DFT results

| formula | symmetry | case | theory | remark | result |
|---|---|---|---|---|---|
| Ba₂Ta₂O₇ | No. 63 | 600 K | r2SCAN | - | cubic anharmonic force as a percentage of the harmonic force at classical thermal displacements 21; percentage of the inverse lifetime of heat-carrying phonons due to four-phonon collisions 13; 100 × κ_C/(κ_P + κ_C) 33 |
| CaPtP | No. 26 | electrons | r2SCAN + SOC | The undoped crystal's own electrons and holes change the coefficient by 10 μV/K or more up to 10²⁰ per cm³ at 300 K, up to 10²⁰ at 600 K and up to 10²¹ at 900 K, and the second set's often at heavier doping and lower temperature too. Those values hang on the overlap, and on giving electrons and holes the same relaxation time. r2SCAN can close a real gap. HSE06 gives these bands no gap | thermoelectric power at 600 K and a carrier density of 1e+18 cm⁻³ -33 μV K⁻¹; thermoelectric power at 600 K and a carrier density of 1e+19 cm⁻³ -35 μV K⁻¹; thermoelectric power at 600 K and a carrier density of 1e+20 cm⁻³ -54 μV K⁻¹; thermoelectric power at 600 K and a carrier density of 1e+21 cm⁻³ -86 μV K⁻¹ |
| FeSi₄P₄ | No. 1 | - | r2SCAN | - | ⟨ε_static⟩ 18.0; average polar phonon energy 49 meV; average phonon energy 41 meV |
| Hf2ZrGeO8 | I-42m | - | HSE06 | - | high-frequency relative permittivity 4.35; refractive index (RI) 2.09; n_max − n_min 0.062; reflectivity below the band gap 0.124; α_el 16.4 Å³ per formula unit |
| Mg₂MnCr₃S₈ | No. 166 | - | r2SCAN | - | ω_max 401 cm^-1; centroid of the phonon DOS 244 cm^-1; Debye characteristic temperature from the first moment of the phonon spectrum 468 K; widest gap in the phonon density of states 21 cm^-1; zero-point vibrational energy 45.4 meV per atom; mass-specific isochoric heat capacity at 298 K 0.597 J g⁻¹ K⁻¹ |
| Sr₂Ag(PO₄)₂ | No. 12 | 600 K | r2SCAN | - | frequency at which the normalised accumulated lattice thermal conductivity reaches 50% 52 cm^-1; frequency at which the normalised accumulated lattice thermal conductivity reaches 90% 241 cm^-1 |
| Bi₂Cu₂HfO₄Se₂ | No. 139 | - | r2SCAN | has imaginary modes | largest imaginary phonon frequency -177 cm^-1; ω_max 607 cm^-1 |
| defect chalcopyrite HgAl₂Se₄ | - | - | r2SCAN | - | max. thickness-shear k² 2.9 %; maximum effective transverse piezoelectric stress constant of a clamped thin film 0.30 C/m²; largest piezoelectric energy harvesting (PEH) figure of merit 0.91 GPa |
| Rb₂Se₃ | No. 36 | - | r2SCAN+rVV10 and r2SCAN | - | frequency of the strongest IR mode 236 cm^-1; band strength A of the most intense IR absorption 154 km/mol; total infrared absorption intensity 352 km/mol; maximum polar LO phonon wavenumber 252 cm^-1 |
| r-BS | No. 166 | holes | HSE06 + SOC | - | peak τ-scaled power factor σS²/τ at 300 K 5.8 ×10¹⁰ W/(m K² s); peak τ-scaled power factor σS²/τ at 600 K 15 ×10¹⁰ W/(m K² s); peak τ-scaled power factor σS²/τ at 900 K 26 ×10¹⁰ W/(m K² s) |
| Ba₂MgO₃ | No. 15 | electrons | r2SCAN + SOC | - | thermoelectric power at 300 K and a carrier density of 1e+18 cm⁻³ -610 μV K⁻¹; thermoelectric power at 300 K and a carrier density of 1e+19 cm⁻³ -413 μV K⁻¹; thermoelectric power at 300 K and a carrier density of 1e+20 cm⁻³ -221 μV K⁻¹; thermoelectric power at 300 K and a carrier density of 1e+21 cm⁻³ -62 μV K⁻¹ |
| Na4BeAlSi4O12Cl | I-4 | electrons | r2SCAN + SOC | - | thermoelectric power at 600 K and a carrier density of 1e+18 cm⁻³ -497 μV K⁻¹; thermoelectric power at 600 K and a carrier density of 1e+19 cm⁻³ -301 μV K⁻¹; thermoelectric power at 600 K and a carrier density of 1e+20 cm⁻³ -126 μV K⁻¹ |